An added C atom (bonded to 3 C at 1.47 to 1.53 Å; 0.9 Å into the 4H-SiC from the interface) at interstitial C (charge +2; 0.9 Å into the 4H-SiC from the interface) in a stack of 4H-SiC(1-100) with an overlayer of SiO2 was studied in HSE (remark: one small model of the interface; includes a wider rearrangement of the stack; atoms move off their sites), where its q_C (IAO, ground state) equals 0.18 e.